Simulation summary

LAK on r2SCAN geometries run on a-InZnO (In:Zn = 5:1), In atom (bonded to 6 O; 3.23 Å from the defect) at an O vacancy holding two H (charge +2; as one H on metal and a hydroxyl; the missing O was bonded to 3 In; nearest metals In at 2.0 Å, In at 2.1 Å, In at 2.3 Å, Zn at 3.4 Å and In at 3.6 Å) (remark: such values missed their lab check, which had only other elements; a learned potential made the glass) finished: ¹¹⁵In nuclear quadrupole coupling constant (C_Q) = 103 MHz
r2SCAN run on diamond cubic Si (space group Fd-3m), Au on Si's site next to Sn on Si's site, in its lowest form at each charge (remark: the spin is unsure) finished: acceptor ionization energy (−/0) = 0.60 eV, pressure derivative of the (0/-1) level position above the valence-band maximum = -2 meV/GPa, rate of change with pressure of E_C − E_T for the (0/-1) level = -16 meV/GPa
r2SCAN on HSE06 geometries run on monoclinic hafnium oxide (space group P21/c), In at the Hf position next to Y at the Hf position (InHf–YHf), charge -1, spin 1/2, about C1 symmetry, nucleus: In with 7 O at 2.08 to 2.50 Å, part of the defect, 2.5 Å from the atom with the most spin (remark: this charge is never the stable one; the isotropic part lacks core polarization) finished: ¹¹⁵In isotropic hyperfine constant = -113 MHz, anisotropic ¹¹⁵In hyperfine interaction constant b (A∥ = a + 2b) = 1.73 MHz
r2SCAN-D4//ωB97X-D3(BJ) run on gas-phase oxidative addition Rh(EtCp) + CH3OH → RhH(CH3O)(EtCp) (remark: the same calculation in ωB97M-V missed its lab check on activation energies) finished: ΔH‡(298 K) relative to separated reactants on the singlet surface = -48.7 kJ/mol